Computed values

When CdHg2Zn3S6 (P3m1) is calculated with hybrid DFT (HSE06), the calculated E$_g$ (direct) is 1.283 eV.

When CaPtSn (P4/nmm) is calculated with hybrid DFT (HSE06), the heat of formation is -0.82 eV atom⁻¹.

When Al2SnO5 (Cmcm) is calculated with PET-MAD-S 1.6+D3(BJ) (machine-learned potential), the softest optical mode frequency at q = 0 (negative if unstable) is 126.1 cm^-1.

We ran DFT (r2SCAN) on L12 Mn$_3$Pt (uniaxial strain ∥ [110]: +1.2%) and found that its softest optical mode frequency at q = 0 (negative if unstable) is 125.9 cm^-1.

We ran DFT (PBEsol) on rhombohedral Cs2 Hg1 Na2 Sb2 (No. 166) (remark: doubtful) and found that its average high-frequency dielectric constant is 6.120 and its static refractive index n(0) averaged over directions is 2.474.

When Ni2PdPt3Sb6 (R-3) is calculated with PBEsol+DMFT, the calculated electronic band gap is 0.00 eV.

We ran DFT (r2SCAN) on rhombohedral Pt1 Se1 (No. 160) (+3% (0001) biaxial strain) and found that its strain perpendicular to the (0001) plane is -2.990 %.

When SrPt3In2 (P6/mmm) (on the lattice of SrPt3Al2) is calculated with HISS (remark: without LO-TO splitting), the ω$_{max}$(Γ) is 323 cm^-1.

We ran optB88-vdW on orthorhombic Au1 Hf1 Ir1 Pt1 (No. 47) and found that its density of electronic states g(E) within roughly 0.2 eV on either side of the Fermi level is 0.123 states/eV per atom.

When trigonal Ba1 Ca1 Cu2 Si2 (No. 164) is calculated with DFT (r2SCAN), the density of electronic states g(E) within roughly 0.2 eV on either side of the Fermi level is 0.647 states/eV per atom, the Drude plasma energy ħω_p averaged over directions is 4.818 eV, the in-plane Drude plasma frequency is 5.657 eV, the c-axis Drude plasma frequency is 2.373 eV, the bulk resistivity × MFP, directional mean is 13.19 10⁻¹⁶ Ω m² and the in-plane ρ$_0$ × λ (⊥ c) is 10.25 10⁻¹⁶ Ω m².

We ran Stillinger-Weber (force field) on Hg3ZnS4 (R3m) and found that its VRH shear modulus G is 26.66 GPa, its aggregate Young's modulus Y (VRH) is 71.86 GPa, its elastic stiffness coefficient c$_{11}$ is 118.2 GPa, its elastic stiffness coefficient c$_{12}$ is 59.72 GPa, its elastic stiffness coefficient c$_{13}$ is 57.45 GPa and its elastic stiffness coefficient c$_{33}$ is 122.3 GPa.

When CaOsRuO6 (P312) is calculated with MACE-MPA-0 (machine-learned potential), the VRH shear modulus G is 30.27 GPa, the aggregate Young's modulus Y (VRH) is 79.49 GPa, the elastic stiffness coefficient c$_{11}$ is 162.0 GPa, the elastic stiffness coefficient c$_{12}$ is 77.82 GPa, the elastic stiffness coefficient c$_{13}$ is 45.98 GPa and the elastic stiffness coefficient c$_{33}$ is 64.46 GPa.

When gamma-TiCu (+3% [100]/[001] shear strain) is calculated with EAM (force field) (remark: without LO-TO splitting), the ω$_{max}$(Γ) is 275 cm^-1.

We ran PET-OMat-S (machine-learned potential) on orthorhombic ordered Hf$_{1.5}$Ti$_{0.5}$Ge (No. 42) (remark: without LO-TO splitting) and found that its ω$_{max}$(Γ) is 265 cm^-1.

We ran DFT (r2SCAN) on monoclinic Ca1 O4 Rb2 Th1 (No. 10) (+1.2% (010) biaxial strain) and found that its softest optical mode frequency at q = 0 (negative if unstable) is 47.31 cm^-1, its average high-frequency dielectric constant is 3.312 and its static refractive index n(0) averaged over directions is 1.820.

We ran TASK on CdSnS2 (P4/mmm) and found that its density of electronic states g(E) within roughly 0.2 eV on either side of the Fermi level is 0.105 states/eV per atom.

When Ti4CN3 (Amm2) is calculated with DFT (r2SCAN), the density of electronic states g(E) within roughly 0.2 eV on either side of the Fermi level is 0.478 states/eV per atom, the degree of spin polarisation around E$_F$ is 35.94 % and the maximum local spin moment is 0.342 Bohr magnetons.

We ran DFT (LDA) on cubic Ag1 Cl6 Cs2 Ir1 (No. 225) and found that its heat of formation is -1.32 eV atom⁻¹.

We ran GLLB-SC on tetragonal ordered Sr$_{0.5}$Ca$_{0.5}$Te (No. 123) and found that its calculated E$_g$ (direct) is 3.360 eV.

When trigonal ordered Mg$_{0.75}$Zn$_{0.25}$O (No. 156) (uniaxial strain ∥ [0001]: -2%) is calculated with PBEsol0, the calculated electronic band gap is 4.53 eV.

We ran hybrid DFT (HSE06) on KGaSnSeS3 (P1) and found that its heat of formation is -0.81 eV atom⁻¹.

We ran SevenNet-l3i5+D3(BJ) (machine-learned potential) on GeSbS3 (R-3) and found that its softest optical mode frequency at q = 0 (negative if unstable) is 41.57 cm^-1.

We ran PET-OMat-S (machine-learned potential) on orthorhombic Nb1 Si6 V2 (No. 21) (remark: without LO-TO splitting) and found that its ω$_{max}$(Γ) is 423 cm^-1.

When FrCs3Br4 (Cmmm) (-2.25% biaxial strain in the (010) plane, other dimensions held) is calculated with DD-RSH-CAM, the calculated E$_g$ (direct) is 7.460 eV.

We ran r²SCAN+rVV10 on tetragonal Cu1 Fe2 Pd3 (No. 123) and found that its density of electronic states g(E) within roughly 0.2 eV on either side of the Fermi level is 0.627 states/eV per atom, its degree of spin polarisation around E$_F$ is -60.00 % and its maximum local spin moment is 3.308 Bohr magnetons.

When YInSTe (R3m) is calculated with PET-MAD-S 1.6 (machine-learned potential), the heat of formation is -1.40 eV atom⁻¹.

We ran r²SCAN+rVV10 on monoclinic Ge2 S2 Se4 Te1 (No. 5) (uniaxial strain ∥ [010]: -1%) and found that its calculated electronic band gap is 0.00 eV.

We ran DFT (r2SCAN) on orthorhombic Ru1 Ta2 Ti1 (No. 71) and found that its bulk resistivity at room temperature is 9.4 μΩ·cm.

We ran DFT (LDA) on In3GaP2As2 (Amm2) (remark: doubtful: it includes the strain energy of another functional's geometry) and found that its heat of formation is -0.22 eV atom⁻¹.

We ran DFT (LDA) on In2Al2As3P (Amm2) and found that its cell volume per atom is 24.1 Å3/atom.

When rhombohedral ordered Mg$_{0.25}$Cd$_{0.75}$Ge$_2$ (No. 166) is calculated with MACE-MPA-0 (machine-learned potential), the VRH shear modulus G is 9.90 GPa, the aggregate Young's modulus Y (VRH) is 27.63 GPa, the elastic stiffness coefficient c$_{11}$ is 62.42 GPa, the elastic stiffness coefficient c$_{12}$ is 29.48 GPa, the elastic stiffness coefficient c$_{13}$ is 35.13 GPa and the elastic stiffness coefficient c$_{33}$ is 72.89 GPa.

When trigonal bismuth sulfochloride (No. 156) is calculated with r²SCAN+D3(BJ) (remark: without LO-TO splitting), the ω$_{max}$(Γ) is 269 cm^-1.